Task: estimate the DFT-r2SCAN result for platinum replacing tungsten in tetragonal tungsten(VI) oxide (P4/ncc) (1 in 8).
Answer: average distance from the impurity site to the 5 nearest atoms 1.901 Å

Task: estimate the DFT-r2SCAN result for Si substituting for C (5-fold site) in Ti2Al2Hf2C5 (R-3m) (1 in 15) (remark: doubtful: the cells may differ in a second way, such as a distortion that only some of them made, so their differences needn't come from the stated change).
Answer: average distance from the impurity site to the 5 nearest atoms 2.509 Å and relative change in mean atomic volume 0.564 %

Task: estimate the DFT-r2SCAN result for platinum replacing palladium in Ge2PdY (C2/m) (1 in 8).
Answer: average distance from the impurity site to the 5 nearest atoms 2.527 Å

Q: What does DFT-r2SCAN give for tin replacing hafnium (next to 1 C and 4 N) in C3Hf8N4 (C2/m) (1 in 16) (remark: doubtful: the result may have an error that comes from the set-up or the analysis)?
A: The average distance from the impurity site to the 5 nearest atoms is 2.562 Å.

Task: estimate the DFT-r2SCAN result for palladium replacing rhodium in Ga3Rh2Sr2 (C2/m) (1 in 8).
Answer: average distance from the impurity site to the 5 nearest atoms 2.613 Å and relative change in mean atomic volume 0.520 %